According to DFT (LDA), the (110) tetragonal WMoGe$_{4}$ surface in P4/mmm (11.7 Å film) has a work function φ of 4.61 eV.
At the r²SCAN+SOC level, the (001) monoclinic Pt$_{3}$Ge$_{2}$Si$_{2}$ surface in C2/m (5.0 Å film) shows a work function φ of 4.83 eV.
At the r²SCAN+SOC level, the (110) orthorhombic YPtGa$_{4}$ surface in Cmcm (4.1 Å film) shows a work function φ of 4.02 eV.
According to hybrid DFT (HSE06), the (010) surface of Ca3Al2Si2 in Immm (8.9 Å film) has a work function φ of 3.32 eV.
According to HISS, the (110) surface of TiNb2Mo in Fm-3m (4.5 Å film) has a work function φ of 4.41 eV.
At the DFT (r2SCAN) level, the (111) cubic Ni$_{6}$Zn$_{2}$N surface in Fm-3m (8.3 Å film) shows a work function φ of 5.37 eV.
At the DFT (r2SCAN) level, the (11-20) surface of SrIr2CuGa4 in R-3m (4.2 Å film) shows a work function φ of 3.19 eV.
According to DFT (r2SCAN), a (100)-oriented film of Pd$_{2}$Au$_{3}$In$_{2}$ (about 9 Å thick (on the ordered crystal's own axes), with Cu for the outermost Pd) (remark: doubtful) has a work function φ of 4.67 eV.
According to DFT-PBEsol, the (110) surface of Ti2MoMn3 in P4/mmm (8.3 Å film) has a work function φ of 4.69 eV.
According to DFT (LDA), the (0001) hexagonal Mg$_{3}$YZn$_{3}$ surface in P6$_{3}$/m (6.8 Å film) has a work function φ of 3.98 eV.
According to DFT (r2SCAN), the (10-11) rhombohedral Au$_{2}$AgZn$_{4}$ surface in R-3m (7.4 Å film) has a work function φ of 4.31 eV.
According to DFT (r2SCAN), a nanosheet of monoclinic VPt$_{2}$S$_{4}$Te$_{2}$ in C2/m (2 layers) (remark: doubtful: the cells may differ in a second way, such as a distortion that only some of them made, so their differences needn't come from the stated change) has a work function φ of 5.17 eV.
At the AM05 level, the (100) orthorhombic Nb$_{5}$Sn surface in Cmmm (4.6 Å film) shows a work function φ of 4.02 eV.
At the r²SCAN+rVV10 level, the (111) facet of Fr₂WBr₆ in Fm3̄m, No. 225 (thickness t = 18.5 Å) shows a work function φ of 4.06 eV.
According to HISS, the (110) tetragonal Y$_{4}$AgZn surface in P4/mmm (12.5 Å film) has a work function φ of 3.02 eV.
According to GAM, the (100) surface of BaInP in P4/nmm (11.3 Å film) has a work function φ of 3.21 eV.